Computed values

Calculations on SiO2 (silica) (space group Pm-3m) with DFT (r2SCAN) yield a formation energy of -3.00 eV per atom. As measured, SiO2 (phase not stated) has a formation enthalpy of -910.9 kJ/mol, or -3.147 eV/atom (298.15 K, solid).